DFT results

[r2SCAN meta-GGA] orthorhombic BaTiS3 [Cmc2_1, orthorhombic] (remark: elastically unstable): single-crystal elastic constant C44 = -0.3 GPa, single-crystal elastic constant C55 = -5.4 GPa, single-crystal elastic constant C66 = 19.7 GPa
[r2SCAN+U] monoclinic BiMnO3 [Cc, monoclinic]: atomic volume = 12.4 Å³ per atom
[r2SCAN meta-GGA] Cr2GeN [R-3m]: single-crystal elastic constant C11 = 223 GPa, single-crystal elastic constant C12 = 87.0 GPa, single-crystal elastic constant C13 = 86.3 GPa, single-crystal elastic constant C33 = 266 GPa, single-crystal elastic constant C44 = 77.4 GPa, single-crystal elastic constant C14 = 2.0 GPa
[r2SCAN+U] monoclinic SrV(AsO4)2 [C2/m, monoclinic]: single-crystal elastic constant C44 = 57.0 GPa, single-crystal elastic constant C55 = 44.4 GPa, single-crystal elastic constant C66 = 46.7 GPa, single-crystal elastic constant C15 = -20.6 GPa, single-crystal elastic constant C25 = -16.0 GPa, single-crystal elastic constant C35 = -10.5 GPa
[r2SCAN+rVV10 shifted to the HSE06 gap] trigonal NaInPaCl6 [P-31c, trigonal]: photon energy at which the direct absorption coefficient reaches 1 μm⁻¹ = 4.67 eV, theoretical absorption onset relative to the band gap = 1.30 eV, photon energy at which the direct absorption coefficient reaches 10 μm⁻¹ = 5.06 eV, optical absorption coefficient for vertical transitions at a wavelength of 589 nm = 0.00 per μm, theoretical maximum power conversion efficiency of a 0.5 μm thick solar cell from direct absorption = 0.3 %
[HSE06 hybrid DFT] monoclinic C15H16N2O [Cc, monoclinic]: theoretical minimum direct band gap = 4.03 eV, theoretical band gap with SOC = 4.03 eV
[r2SCAN+rVV10] monoclinic Ba4SeSI2 [P2/m, monoclinic]: single-crystal elastic constant C11 = 57.9 GPa, single-crystal elastic constant C12 = 17.6 GPa, single-crystal elastic constant C13 = 28.1 GPa, single-crystal elastic constant C22 = 58.4 GPa, single-crystal elastic constant C23 = 28.2 GPa, single-crystal elastic constant C33 = 44.8 GPa
[r2SCAN meta-GGA] cubic Fe2MnAl [F-43m, cubic]: plasma frequency = 5.48 eV, Fermi velocity v_F (rms) = 6.63 ×10⁵ m/s, ρ_0 × λ = 12.6 ×10⁻¹⁶ Ω m², transport spin polarisation = 94 %
[r2SCAN meta-GGA] orthorhombic LaIrGa [Pnma, orthorhombic]: interband ε_2 averaged over 800–2500 nm = 38
[r2SCAN+rVV10] rhombohedral SrCaIn2Br6 [R3, rhombohedral]: conduction-band effective mass parallel to the ab plane = 1.8 m_e, electron effective mass along c = 0.78 m_e
[r2SCAN meta-GGA] tetragonal Mo2RhPd [P4/mmm, tetragonal]: imaginary part of the interband dielectric function at 0.5 eV = 98, imaginary part of the interband dielectric function at 0.75 eV = 55, imaginary part of the interband dielectric function at 1 eV = 54, imaginary part of the interband dielectric function at 1.25 eV = 60, imaginary part of the interband dielectric function at 1.5 eV = 47, imaginary part of the interband dielectric function at 2 eV = 38
[r2SCAN meta-GGA] ZrCuSiP [P4/nmm]: avg. Bader vol. (Zr) = 13.3 Å^3, avg. Bader vol. (Cu) = 11.2 Å^3, avg. Bader vol. (Si) = 17.8 Å^3, avg. Bader vol. (P) = 18.5 Å^3
[r2SCAN meta-GGA] rhombohedral ScAu4Al3 [R-3m, rhombohedral]: shortest Au–Al bond length = 2.61 angstrom, shortest Sc–Au bond length = 2.90 angstrom
[r2SCAN meta-GGA] trigonal La3MgIn2 [P-3m1, trigonal]: bulk modulus K = 45 GPa
[r2SCAN meta-GGA] Tb2Ru2O7 pyrochlore: electron effective mass m* = 1.30 m_e
[r2SCAN+U] Ruddlesden–Popper Sr2FeO3F: conduction-band effective mass parallel to the ab plane = 17 m_e